Calculated properties

According to LDA, fluorite-type platinum dialuminide in Fm3̄m, no. 225 (-1% axial strain in the [111] direction) has an electronic density of states near the Fermi level (within about 0.2 eV) of 0.388 states/eV per atom, an average Fermi velocity of 10.03 10⁵ m/s, a strain energy E_s of 0.793 meV atom⁻¹ and a uniaxial stress (tension positive) of -1.367 GPa.

At the r²SCAN level, Co₆Ru in C2/m, no. 12 shows an electronic density of states near the Fermi level (within about 0.2 eV) of 0.725 states/eV per atom, an electron spin polarization in an energy window around E_F of -40.34 % and a largest on-site spin moment of 1.923 Bohr magnetons.

At the SCAN+rVV10 level, Co₃Pd₂Fe₃ in P3m1, no. 156 (in the unit cell of Co₃Pd₂Ge₃) shows an electronic density of states near the Fermi level (within about 0.2 eV) of 0.697 states/eV per atom, an electron spin polarization in an energy window around E_F of -60.03 % and a largest on-site spin moment of 3.105 Bohr magnetons.

At the HSE06 level, SrCuO2 in Cmcm (+3.38% shear strain between [001] and [100]) shows an electronic density of states near the Fermi level (within about 0.2 eV) of 0.107 states/eV per atom.